Formula	Functional	Remark	Standard electrode potential relative to the standard hydrogen electrode (SHE) [V]
the aqueous half-reaction [VOCl(OH)(H2O)2] + H2O + H⁺ + e⁻ ⇌ [VCl(OH)2(H2O)3]	r2SCAN-D4/SMD//B3LYP-D4 with 12 explicit outer waters	the method's mean absolute error on like measurements is 0.30 V	0.00